DFT results

Mg9In2Al [P4/mmm], neutral Mg-on-In antisite, 48-atom cell / HSE06 hybrid DFT / density of states N(E) averaged over approximately EF ± 0.4 eV 0.349 states/eV per atom
CoTi2S4 [C2/m, #12], (001) face, 10.2 Å thin film / HSE06 hybrid DFT (remark: doubtful: it includes the strain energy of another functional's geometry) / γ_surf 1.6 J/m^2
Ge4C [R-3m, #166], (11-20) face, 3.7 Å thin film / vdW-DF2 (remark: doubtful: it includes the strain energy of another functional's geometry) / γ_surf 0.3 J/m^2
CsAlH2 [Cmcm, #63], (100) face, 5.9 Å thin film / HSE06 hybrid DFT / γ_surf 0.3 J/m^2
fluorite-type nickel disilicide, Co atom occupying a Si lattice site (CoSi), on 1 of 32 sublattice sites / AM05 (remark: doubtful: it includes the strain energy of another functional's geometry) / substitution energy -0.5 eV
BaCa3Se4 [P4/mmm, #123], (110) face, 15.3 Å thin film / HSEsol / E_vac − E_CBM 2.1 eV
CN [Pnnm, #58], (010) face, 10.6 Å thin film / HSEsol (remark: doubtful) / electron work function 4.3 eV
Co2AgAl2 [I4/mmm] / DFT (PBEsol) / magnetization M 0.5 Bohr magnetons per atom
Ca2IrZn6 [P-3m1, #164], (0001) face, 11.9 Å thin film / DFT (PBEsol) / electron work function 4.2 eV
Sc4CoNi3 [P4/mmm, #123], (110) face, 8.8 Å thin film / DFT (PBEsol) / electron work function 3.7 eV
BaSrHfS4 [P21/m, #11] / HSE06 hybrid DFT / mean atomic volume 29 A^3/atom
Zr2TiSnO8 [C222] / rigid-ion Morse (force field) / mean atomic volume 13 A^3/atom
Ti2V4W3 [P-3m1, #164] / DFT (PBEsol) / mean atomic volume 14 A^3/atom
VZn5Pt3 [Imm2] / HSE06 hybrid DFT / mean atomic volume 15 A^3/atom
Sc2RuZn2 [I4/mmm, #139], (101) face, 12.6 Å thin film / r2SCAN+SOC / electron work function 3.1 eV
In8Ga4Sb5P7 [C2, #5] / HSE06 hybrid DFT (remark: doubtful: it includes the strain energy of another functional's geometry) / formation energy -0.3 eV atom⁻¹